Simulation summary

According to LAK on r2SCAN geometries, an O atom (bonded to 2 In and 2 Zn; 2.98 Å from the defect) at interstitial H (charge -1; as H on metal; nearest metals Zn at 1.7 Å, In at 1.9 Å, Zn at 2.6 Å, In at 3.2 Å and In at 3.3 Å) in amorphous InGaZnO_x (In/Ga/Zn molar ratio 5/1/3) (remark: such values missed their lab check; a learned potential made the glass; usually not the lowest form at this charge; includes a lasting rearrangement of the glass) has a nuclear quadrupole coupling constant C_Q of ¹⁷O of -2.33 MHz.

According to GGA-PBEsol, a coherent, periodic (111) multilayer of perovskite-phase SrTiO₃ and BaZrO₃ (space group P1, fully relaxed cell, 1/1 cation-plane repeat) (remark: not checked against measurements; its symmetry isn't settled) has a softest optical mode frequency at Γ (40 atoms per cell, LO-TO splitting not included) of 21 cm⁻¹ and a highest optical phonon frequency at q = 0 (40-atom cell, no non-analytical correction) of 794 cm⁻¹.